Compound & Space group & System & Method & Result & expt. \\
\hline
wurtzite ZnSe & P63mc & - & DFT (PBE) & calculated energy gap 1.19 eV & band gap = 2.8 eV (wurtzite, 300 K, direct) \\
FeCo$_{2}$Si$_{6}$ (iron cobalt silicide) & P$\bar{3}$m1 & -1% [0001] uniaxial strain & DFT (PBEsol) & DOS within ~0.2 eV of E$_{F}$ 0.516 states/eV per atom; strain energy 0.835 meV atom⁻¹; axial stress under uniaxial loading (tensile positive) -1.943 GPa & - \\
Ti-Nb compound TiNb$_{3}$ & P2/m & at the lattice parameters of HfNb$_{3}$ & DFT (PBE) & DOS within ~0.2 eV of E$_{F}$ 1.633 states/eV per atom & - \\
c-BP & - & +2.25% (001) biaxial strain & PET-OMat-S (machine-learned potential) & softest optical mode frequency at q = 0 (negative if unstable) 771.7 cm⁻¹ & - \\
Ga2AlSb2As & P3m1 & - & DFT (PBE) & formation energy -0.22 eV atom⁻¹ & - \\
Pt-Ni-Cu compound PtNiCu$_{2}$ & C2/m & - & DFT (PBE) & DOS within ~0.2 eV of E$_{F}$ 0.606 states/eV per atom; average Fermi velocity 4.615 10⁵ m/s & - \\
TiNb2TaC4 & P2/m & - & r2SCAN meta-GGA & DOS within ~0.2 eV of E$_{F}$ 0.332 states/eV per atom & - \\
Li$_{4}$TeO$_{5}$ & P$\bar{1}$ & -4.5% (010) biaxial strain & DFT (PBEsol) & strain perpendicular to the (010) plane 4.245 % & - \\
SrAl2PbO6 & P4/mmm & - & r2SCAN meta-GGA & volume 10.7 Å^3/atom & - \\
Co-Cu compound CoCu & P$\bar{6}$m2 & +1.6% biaxial strain parallel to (10$\bar{1}$0), zero out-of-plane strain & WC & DOS within ~0.2 eV of E$_{F}$ 1.020 states/eV per atom; average Fermi velocity 3.220 10⁵ m/s; spin polarisation near the Fermi level -65.92 %; maximum site-projected spin moment 1.671 μB & - \\
IrPtGe$_{2}$ (iridium platinum germanide) & Pmc2$_{1}$ & -1.2% (010) biaxial strain & MACE-MPA-0 (machine-learned potential) & volume 16.1 Å^3/atom & - \\
W$_{5}$GeSi$_{9}$ & Imm2 & -3.6% [010] uniaxial strain & PET-OMAD-S (machine-learned potential) & volume 13.3 Å^3/atom & - \\